DFT results

crystal  symmetry  case  theory  remark  result
Y2Ni2Cu3  C2/m  (100) facet, 13.2 Å film  DFT (PBEsol)  -  average DOS within approximately ±0.2 eV of the Fermi level 0.548 states/eV per atom
Pb6S4SeTe  Cm  neutral Pb vacancy (next to 1 S, 2 Se and 2 Te), 36-atom cell, from the pure elements  DFT (LDA)  doubtful: it includes the strain energy of another functional's geometry  formation enthalpy 2.16 eV
Hf4InTe8  R-3m  neutral hafnium monovacancy (site 2 of 2), 26-atom cell  DFT (r2SCAN)  -  average displacement of first-nearest-neighbor atoms away from the defect site -0.002 Å; maximum host-atom displacement Δr_max 0.294 Å
Co2PtNiCu4  P3m1  -  EAM (force field)  -  volume per atom 11.8 Å^3/atom
Sc3In2Al3N8  P2/m  -  hybrid DFT (HSE06)  -  theoretical max. energy gap near EF 2.714 eV; theoretical HOMO-LUMO gap 2.714 eV
Sc3Hf2ZrN6  C2/m  neutral Sc-on-Hf antisite, 36-atom cell, from the pure elements  SOGGA11  doubtful: it includes the strain energy of another functional's geometry  formation enthalpy 0.07 eV
Pd5InSe  P4/mmm  bromine dopant on a selenium site, 1 in 4  DFT (LDA)  doubtful: it includes the strain energy of another functional's geometry  substitutional energy 1.00 eV
Co4ZnGa3  P4/mmm  (110) facet, 10.0 Å film  DFT (r2SCAN)  -  surface energy per unit area 1.90 J/m^2
RbVOBr4  C2  neutral bromine interstitial, 28-atom cell  HISS  -  theoretical HOMO-LUMO gap 2.062 eV; net μ_spin per cell 1 μB
ZnIn2  Fm-3m  neutral interstitial oxygen atom, 24-atom cell, Zn-rich  DFT (r2SCAN)  -  formation enthalpy -1.55 eV
IrRh4  R-3m  -  PET-OMAD-S (machine-learned potential)  -  isotropic shear modulus μ (Hill approximation) 194.6 GPa; Young's modulus E in the Hill approximation 478.7 GPa; elastic modulus C11 574.6 GPa; elastic modulus C12 167.1 GPa; elastic modulus C13 146.9 GPa; elastic modulus C33 585.8 GPa
Mo3RuFe8  P3m1  neutral iron monovacancy (site 4 of 4), 36-atom cell  DFT (PBEsol)  -  average displacement of first-nearest-neighbor atoms away from the defect site -0.109 Å; maximum host-atom displacement Δr_max 0.172 Å